Computed values

1. isolated Pd atom on a single WSe2 layer: r2SCAN+rVV10 shortest distance to an Se atom at the most stable adsorption site 2.42 Å, h_ad at the global-minimum site (zero at the clean surface's outermost atom) 1.35 Å, Bader partial charge at the energetically preferred site 0.05 e, absolute Hirshfeld spin moment of the adatom at its most stable site 0.00 μ_B
2. a single Ni adatom on monolayer MoSe2: r2SCAN+rVV10 minimum adatom–Se distance at the TS of the lowest-barrier hop 2.13 Å, Δz from the clean surface's topmost atom, at the saddle point of the hop with the lowest activation energy 1.06 Å, Bader charge at the transition state for the most favourable hop 0.27 e, magnitude of the adatom's Hirshfeld magnetic moment (spin only) at the easiest hop's transition state 0.00 μ_B
3. one rhodium atom adsorbed on a 1T-phase PtSe2 monolayer: r2SCAN+rVV10 shortest distance to an Se atom at the most stable adsorption site 2.29 Å, h_ad at the global-minimum site (zero at the clean surface's outermost atom) 1.06 Å, Bader partial charge at the energetically preferred site 0.16 e, absolute Hirshfeld spin moment of the adatom at its most stable site 0.54 μ_B